## polar orthorhombic (Pca21) ZrO2 with Ti on 6.25% of the cation sites, clamped to the polar phase's (001) plane at -3% biaxial strain, in its own lowest orientation, one quasi-random Zr30Ti2O64 cell
r2SCAN+rVV10 results
remark: not checked against measurements
energy relative to the polar Pca21 film: -59.1 meV per formula unit